As measured, PbO (Pbcm) has a formation enthalpy of -218 kJ/mol (298 K, yellow form). At the SCAN+rVV10 level, β-PbO in Pbcm shows an E_f of -1.21 eV atom⁻¹.
According to WC, BaS3 in Aea2 has an E_f of -1.10 eV atom⁻¹.
At the DFT (LDA) level, RbLiCl2 in P4/nmm (remark: doubtful: it includes the strain energy of another functional's geometry) shows an E_f of -2.06 eV atom⁻¹.
According to MACE-MPA-0 (machine-learned potential), W5Ru3 in Pm has an E_f of 0.16 eV atom⁻¹.
According to optB88-vdW, Sr6Ag3Al2Sn in C2 (remark: doubtful: it includes the strain energy of another functional's geometry) has an E_f of -0.36 eV atom⁻¹.
At the PET-OMat-S (machine-learned potential) level, HfAu5 in P-62m shows an E_f of -0.33 eV atom⁻¹.
Measurements on Cu3SbS4 (I-42m) find a formation enthalpy of -200 kJ/mol (298 K, EMF). According to TM, Cu3SbS4 in P-43m has an E_f of -0.19 eV atom⁻¹.
At the SevenNet-l3i5 (machine-learned potential) level, Ba3Au2Zn2As4 in P-3m1 shows an E_f of -0.80 eV atom⁻¹.
At the DFT (r2SCAN) level, CaCu4Zn2 in I4/mmm shows an E_f of -0.13 eV atom⁻¹.
According to DFT (r2SCAN), Ni3Au3Ag2 in Fmm2 (remark: doubtful) has an E_f of 0.20 eV atom⁻¹.
In the lab, Cs2HfBr6 (Fm-3m) shows a formation enthalpy of -1793 kJ/mol (298 K). According to DFT (r2SCAN), vacancy-ordered double perovskite Cs2HfBr6 in Fm-3m has an E_f of -2.06 eV atom⁻¹.
According to DFT (LDA), Mg2Sc2Au3Zn in P-4m2 has an E_f of -0.69 eV atom⁻¹.